In₃GaN₄ in Pm, In(Ga)[0] (site 2 of 2), 32-atom cell, from the pure elements | PBE | formation enthalpy 0.98 eV
FeSi-type ruthenium monosilicide in P2₁3, V(Si)[0], 32-atom cell, Si-rich | SevenNet-0 (machine-learned potential) | formation enthalpy 1.75 eV
HfPtS₄ in C2/m, V(Hf)[0], 36-atom cell, from the pure elements | PBE+D3(BJ) | formation enthalpy 6.85 eV
Ge₄Si in Imma, Si(Ge)[0] (site 4 of 4), 30-atom cell, Si-rich | RPBE (remark: doubtful: it includes the strain energy of another functional's geometry) | formation enthalpy -0.05 eV
Cd3Be3S5Se in P3m1, neutral Cd vacancy (site 2 of 3), 36-atom cell, from the pure elements | r²SCAN | formation enthalpy 3.59 eV
WMo₃N₄ in P3̄m1, V(W)[0], 32-atom cell, from the pure elements | PBEsol | formation enthalpy -0.44 eV
Hf₂ZrTi₂N₅ in C2/m, Hf(Ti)[0], 30-atom cell, from the pure elements | AM05 (remark: doubtful: it includes the strain energy of another functional's geometry) | formation enthalpy -0.36 eV
Ga₂AlAs₃ in P3m1, V(Ga)[0] (site 1 of 2), 24-atom cell, from the pure elements | PET-OMat-S+D3(BJ) (machine-learned potential) | formation enthalpy 3.21 eV
Ba₂PbTiO₆ in P4mm, Pb(Ba)[0], 40-atom cell, from the pure elements | PBEsol (remark: doubtful: it includes the strain energy of another functional's geometry) | formation enthalpy 4.11 eV
HfMoPb2S4 in P-6m2, neutral Hf vacancy, 32-atom cell, from the pure elements | PBEsol | formation enthalpy 4.52 eV
GeSi3O8 in P2/m, neutral Si vacancy (site 1 of 2), 48-atom cell, from the pure elements | MACE-MPA-0 (machine-learned potential) | formation enthalpy 13.24 eV
WMo3Te8 in P-6m2, neutral Te vacancy (site 2 of 4), 36-atom cell, from the pure elements | PBEsol (remark: doubtful: it includes the strain energy of another functional's geometry) | formation enthalpy 2.13 eV
ZnAl₆ in R3̄m, Nᵢ[0], 28-atom cell, Al-rich | r²SCAN (remark: doubtful: it includes the strain energy of another functional's geometry) | formation enthalpy -1.20 eV
W2Mo2SeTe7 in Pm, neutral Te vacancy (site 5 of 7), 24-atom cell, from the pure elements | r²SCAN+rVV10 | formation enthalpy 2.89 eV
Co3NiSi8 in Cmmm, neutral Co interstitial, 24-atom cell, from the pure elements | r²SCAN (remark: doubtful: it includes the strain energy of another functional's geometry) | formation enthalpy 0.25 eV
Ge₃Si₅ in Amm2, Geᵢ[0], 32-atom cell, Si-rich | PBE (remark: doubtful: it includes the strain energy of another functional's geometry) | formation enthalpy 3.95 eV